Computed values

| compound | symmetry | case | functional | remark | result |
|---|---|---|---|---|---|
| SiHCl⁺ + Br + 2e⁻ channel in electron ionization of gaseous SiHClBr | - | - | ωB97M-V//ωB97X-D3(BJ) | not checked against measurements | thermodynamic threshold (T = 0 K) 11.61 eV |
| Al_Hf–V_O pair at the 180° (010) DW in polar o-phase Hf₀.₅Zr₀.₅O₂ (Pca2_1) | - | with the tetragonal pattern reversed and the polar layers in register, which is locally Pbca, cations ordered in planes that alternate along c, charge +1, defect at (0, 0, 0) and (0.25, -0.25, 0.25) of the non-polar parent's cell, 3-fold O site, one defect per 53 Å² of wall | r²SCAN+rVV10 | not checked against measurements; uncorrected for its images' field, which can attract the wall | binding energy between defect and domain wall, E_b > 0 for attraction -0.002 eV; abs(ΔE) between the two domains 0.000 eV |
| CH₂NH₂(ads) → CH₂(ads) + NH₂(ads) on mixed-terminated (Al/Sc) Al₃Sc(111) | - | - | optB88-vdW//rev-vdW-DF2 | not checked against measurements | ΔE_rxn (species adsorbed separately) -1.15 eV |
| AlN | - | nickel incorporated on the aluminum sublattice (Ni_Al), spin-polarized, total moment 3 μB at charge state 0 and 2 μB at charge state -1 | DD-r²SCAN | such barriers missed their lab check, and real ones can be far lower | nonradiative hole capture barrier in the Marcus approximation, charge state -1 before capture 1.09 eV |
| N₃Nb₄ | I4/mmm | cobalt diffusion via vacancies, substitutional on the Nb site, paired with V_Nb | RPBE on r²SCAN geometries | not checked against measurements; a lower path may be missing; activation energies built on it missed their lab check | migration barrier within the (001) plane 2.96 eV; upper bound on the migration barrier for three-dimensional diffusion 3.13 eV; E_saddle,max (solute hops) − E_min (solute–vacancy pair) 0.84 eV |
| bare W(110) slab | - | reaction Ru(tmm)(CO)3 → Ru(tmm)(CO)3* (between the inhibitors; Ru(tmm)(CO)3 = tricarbonyl(trimethylenemethane)ruthenium) at a full inhibitor layer of (dimethylamino)trimethylsilane (bound by SiMe3(NMe2) → SiC5H14N* + ½ H2; 2.0 per nm²), supercell area of 1.48 nm² | rev-vdW-DF2//r²SCAN+rVV10 | not checked against measurements | final-state energy with products adsorbed, relative to reactants at infinite separation -1.88 eV |
| amorphous In-Ga mixed oxide with a molar In-to-Ga ratio of 1:2 | - | Ga atom (bonded to 4 O; 4.00 Å from the defect) at an O vacancy holding two H (charge 0; as two H on metals; the missing O was bonded to 4 Ga; nearest metals Ga at 1.6 Å, Ga at 2.1 Å, Ga at 2.3 Å, Ga at 2.3 Å and Ga at 3.2 Å) | LAK on r²SCAN geometries | such values missed their lab check; a learned potential made the glass; the sign means little, as η is near 1 | C_Q(⁷¹Ga) -14.4 MHz |
| free pair of neutral niobium and barium atoms | - | lowest electronic state found, head-on collision, vs. center-of-mass energy | scalar-relativistic ωB97M-V | not checked against measurements | closest-approach distance at 1 eV 2.135 Å; closest-approach distance at 3 eV 1.990 Å; closest-approach distance at 10 eV 1.780 Å; closest-approach distance at 30 eV 1.540 Å; closest-approach distance at 100 eV 1.250 Å; closest-approach distance at 300 eV 0.976 Å |
| Al substituting for In, with H added, near the a-Al₂O₃/a-In₃GaZn₂O₈ interface | - | z = 0.1 Å into amorphous Al₂O₃, with z = 0 at interface 1 | DFT-HSE06 | one site in one model; includes a wider rearrangement of the stack; not checked against measurements | H dissociation energy to interstitial H 5.3 Å into a-In₃GaZn₂O₈, E_F at mid-gap of a-In₃GaZn₂O₈ -0.30 eV; H dissociation energy to interstitial H 5.3 Å into a-In₃GaZn₂O₈, E_F at the CBM of a-In₃GaZn₂O₈ -0.30 eV |
| unimolecular decomposition of SiF₃Br(g) to SiF₂Br(g) and F(g) | - | - | r²SCAN-D4//ωB97X-D3(BJ) | not checked against measurements | bond dissociation energy at 0 K 6.65 eV |
| bare Co(0001) | - | reaction CoCp2 → Co(C5H5)* + C5H5* (CoCp2 = bis(cyclopentadienyl)cobalt), 0.84 nm² cell, gas at 10 Pa | transition-state theory on rev-vdW-DF2//r²SCAN+rVV10 | this method missed its lab check on sticking probabilities; from a constrained structure, not a true saddle; with estimated vibrations | log10(k_rev/s⁻¹) at 250 °C -6.5; log10 of the fraction of impinging molecules that react at 250 °C 0.0 |
| amorphous In-Zn mixed oxide with a molar In-to-Zn ratio of 2:1 | - | Zn atom (neighbours O at 1.91, 1.91 and 1.93 Å; H at 1.66 Å; nearest metal In at 2.87 Å; 1.66 Å from the defect) at interstitial H (charge -1; as H on metal; nearest metals Zn at 1.7 Å, In at 2.0 Å, Zn at 2.7 Å, In at 2.8 Å and In at 3.2 Å) | DFT-r2SCAN | such values missed their lab check; a learned potential made the glass; usually not the lowest form at this charge | ⁶⁷Zn quadrupolar coupling constant C_Q 16.5 MHz; η (EFG) 0.54 |
| chlorine-passivated Si(100)-2×1 surface with one chlorine atom on each dimer atom | - | etch step (*Si)2(*SiCl)Si• + CF3I(g) → (*Si)2(*SiCl)SiI + CF3(g) (the dangling bond taking I from CF3I), in-plane cell area of 1.18 nm² | r²SCAN+rVV10 | - | equilibrium length of the product's new Si-I bond 2.45 Å |
| gas-phase reaction Si(CH3)3(OCH3) + Si(OH)(CH3)(OSiH3)2 → Si(CH3)(OSiH3)2(OSi(CH3)3) + CH3OH | - | second reactant: a molecular model of a silanol beside a methyl; surface modeled: a low-k organosilicate | ωB97X-D3(BJ) | - | entropy of the singlet transition state relative to the separated reactants at 298 K and 1 bar -221.2 J/(mol K); zero-point vibrational energy contribution to the enthalpy of activation from separated reactants along the singlet path 5.4 kJ mol⁻¹ |
| Ge | Fd3̄m | He interstitial at an extrinsic (111) SF, charge state 0, relative to its most stable bulk site | r²SCAN (VASP) | not checked against measurements | relative energy of the site adjacent to 4 germanium atoms at a distance of 0.4 Å from the middle of the fault 0.011 eV; relative energy of the site adjacent to 6 germanium atoms at a distance of 3.3 Å from the middle of the fault -0.284 eV |
| a vacancy of Te beside a vacancy of Te in the same plane in free-standing monolayer GaTe | - | - | rev-vdW-DF2 | - | equilibrium charge state at midgap 0.00 e |
| free pair of neutral boron and cadmium atoms | - | lowest-energy spin-unrestricted solution found | scalar-relativistic r²SCAN | - | excess of α over β electrons at an interatomic distance of 0.125 Å 1; excess of α over β electrons at an interatomic distance of 0.15 Å 1; excess of α over β electrons at an interatomic distance of 0.2 Å 3; excess of α over β electrons at an interatomic distance of 0.25 Å 3; excess of α over β electrons at an interatomic distance of 0.3 Å 3; excess of α over β electrons at an interatomic distance of 0.35 Å 3 |
| decomposition of surface-bound RhCl(CO)₂ to surface-bound Rh(CO)₂ and Cl on Rh(111) already carrying 3.0 Cl adatoms per nm² | - | A = 1.01 nm² | rev-vdW-DF2 | - | rhodium-chlorine distance in the activated complex (bond being broken) 4.36 Å; magnitude of the imaginary frequency at the transition state in the rigid-slab approximation 56 1/cm; net atomic Bader charges summed over the adsorbate in the transition state -0.59 e; ZPE(TS) − ZPE(reactant state) -0.01 eV |
| amorphous 4:1:1 indium-gallium-zinc oxide | - | metal with a share of the trapped electrons at an O vacancy (charge 0) | LAK on r²SCAN geometries | such values missed their lab check; a learned potential made the glass; some sites aren't minima in HSE06 | arithmetic mean of the unsigned ⁷¹Ga quadrupole couplings C_Q (eQV_zz/h) at 5 such gallium sites 16.2 MHz; ⁷¹Ga nuclear quadrupole coupling constant C_Q (smallest absolute value, 5 sites with Ga in that position) 11.0 MHz; absolute ⁷¹Ga C_Q (highest of 5 sites where that metal is Ga) 19.9 MHz; 1σ spread of the ⁷¹Ga NQCC (C_Q, absolute value) across 5 Ga-occupied sites 3.2 MHz |
| the gas-phase dissociative electron attachment e⁻ + ZrF4(CO) → ZrF3(CO)⁻ + F | - | - | B2GP-PLYP-D3(BJ)//ωB97X-D3(BJ) | not checked against measurements | thermodynamic threshold (T = 0 K) 4.87 eV |
| V_O near the interface of orthorhombic Hf₀.₅Zr₀.₅O₂ with its (100) face on amorphous SiO₂ | - | 1.8 Å into orthorhombic Hf₀.₅Zr₀.₅O₂ from interface 2, site bonded to 1 Hf + 2 Zr | DFT-HSE06 | one site in one model; a metastable level; this method missed its lab check | ε(0/-1) − E_VBM (orthorhombic Hf₀.₅Zr₀.₅O₂) 5.01 eV; transition level below conduction band of orthorhombic Hf0.5Zr0.5O2 (0/-1) 0.55 eV; 0/-1 CTL referenced to the VBM of amorphous SiO₂ 5.44 eV; (0/-1) charge transition level below the CBM of amorphous SiO₂ 2.03 eV; ε(-1/-2) − E_VBM (orthorhombic Hf₀.₅Zr₀.₅O₂) 4.91 eV; transition level below conduction band of orthorhombic Hf0.5Zr0.5O2 (-1/-2) 0.65 eV |
| CaSb₂ | P2₁/m | at the r2SCAN equilibrium geometry, lattice constants ordered b < a < c | DFT-r2SCAN | without dispersion, so weakly bound layers or chains may lie too far apart | ratio λ/⟨σ⟩ of mean free path to direction-averaged conductivity (constant λ) 69.2 ×10⁻¹⁶ Ω m² |
| nitrided SiO₂ on (001) silicon | - | Si atom (bonded to 2 O at 1.62 to 1.64 Å and 2 Si at 2.33 Å; 0.7 Å into the Si from the interface) in a stack | PBEsol ΔSCF on HSE06 geometries | atoms' shifts narrowly missed their lab check; one small model of the interface; the frozen core made Si's shifts 12% too large in test molecules | ΔBE(Si 2p) vs. the mean in the Si interior 1.56 eV; initial-state component of the Si 2p chemical shift from the mean peak position inside the silicon 0.86 eV; core-hole screening contribution to the Si 2p shift with respect to the average line inside the elemental silicon 0.70 eV |
| bare Mo(110) | - | reaction C6H17N2Si* + H2 → SiMe2(NMe2)2 + H* at a full inhibitor layer of bis(dimethylamino)dimethylsilane (bound by SiMe2(NMe2)2 → SiC6H17N2* + ½ H2; 2.0 per nm²), 1.54 nm² cell | rev-vdW-DF2//r²SCAN+rVV10 | r2SCAN+rVV10 missed its lab check on layers' densities and losses | final-state energy with products adsorbed, relative to reactants at infinite separation -0.34 eV; E(separated products) − E(separated reactants) 0.24 eV; E_des of the gaseous product 0.58 eV |
| Ca-doped m-HfO₂ (P21/c), 3.12 cat% Ca, with 1.56% compensating O vacancies | - | 0% biaxial strain relative to the polar phase's (001) plane, lowest-energy orientation for this phase, one Hf₃₁CaO₆₃ SQS cell | r²SCAN+rVV10 | - | effective coordination number around Ca 5.9; mean bond length at Ca sites 2.265 Å; effective coordination number around Hf 6.6; mean bond length at Hf sites 2.122 Å; effective coordination number around O 3.4; mean bond length at O sites 2.125 Å |
| N on O's site in amorphous In-Ga-Zn oxide (In:Ga:Zn = 5:1:3) | - | Fermi level at the conduction band minimum, against ½N2 and ½O2 | HISS | a learned potential made the glass; not checked against measurements, and a related check on crystals missed | standard deviation of the formation energy over sites, charge state +1 0.47 eV; standard deviation of the formation energy over sites, charge state -1 0.44 eV |
| gas-phase reaction V(NHMe)4 → V(NHMe)3 + NHMe | - | - | PBE0-D3(BJ) | - | r(V-N), leaving ligand, reactant geometry 1.850 Å; Wiberg-Mayer bond order to the leaving group (total) 0.98; relaxed bond force constant k_relaxed for the bond that dissociates 329 N/m; Σq_Bader over the atoms of the leaving ligand, reactant state -0.49 e; bond snapping energy (electronic, unrelaxed fragments) 332 kJ mol⁻¹ |
| ZrB2 | P6/mmm | Zr migration by the vacancy mechanism, self-diffusion | DFT-r2SCAN | - | relaxation volume in the lowest-energy state -3.6 Å3; V_rel (saddle point) 2.3 Å3 |
| polar orthorhombic (Pca21) HfO2 with W on 6.25% of the cation sites and compensating vacancies on 3.12% of the cation sites | - | stress-free, one quasi-random Hf29W2O64 cell | r²SCAN+rVV10 | not checked against measurements | Hill average of the bulk modulus, K_H 197 GPa; Hill shear modulus, G_H 109 GPa |
| one F atom replacing one O atom in amorphous In-Ga-Zn oxide (In:Ga:Zn atomic ratio 2:1:1) | - | O site, first shell in the undefected cell: 2 Zn at 1.91, 1.95 Å + 2 In at 2.18, 2.28 Å | DFT-r2SCAN | a learned potential made the glass; not checked against measurements; one site in one model; in a larger cell the conduction band may take its electrons; includes a lasting rearrangement of the glass | trap depth E_c − E_t (+1/-1) -1.25 eV |
| H_i at the NiAl(110)/Ru(0001) CSL interface | - | most stable solute site, one solute atom every 0.93 nm², 8:15 match of surface cells, rotated 30°, Ru strained -0.2% and -2.2% in-plane | DFT-r2SCAN | an idealized interface, with no sites tried inside the Ru | d_min(H-Ni) at the H solute 1.71 Å; d_min(H-Ru) at the H solute 1.87 Å; H solute charge from Bader analysis -0.25 e; hydrogen solute atomic volume from Voronoi analysis 7.7 Å3 |
| Al substituting for Ir at the Σ3 (111)[11̄0] symmetric tilt grain boundary in IrAl with the CsCl structure | - | one antisite atom per 0.62 nm² | DFT-PBEsol | not checked against measurements; the fracture surfaces are metastable | Rice-Wang Δ(2γ_int) per antisite atom, negative if embrittling, with the antisite atom at its most stable site on either fracture surface -1.43 eV |